First-principles data

Task: estimate the LAK on r²SCAN geometries result for a Zn atom (with a share of the trapped electrons; neighbours O at 1.91 and 1.97 Å; nearest metal In at 2.63 Å; 1.79 Å from the defect) at an O vacancy (charge 0; the missing O was bonded to 1 In and 3 Zn; nearest metals Zn at 1.8 Å, In at 1.9 Å, Zn at 2.3 Å and Zn at 2.7 Å) in reduced-density amorphous InGaZnO<sub>4</sub> (ρ = 5.24 g cm⁻³) (remark: such values missed their lab check; a learned potential made the glass).
Answer: quadrupole coupling C_Q of ⁶⁷Zn 41.4 MHz and field-gradient asymmetry η 0.38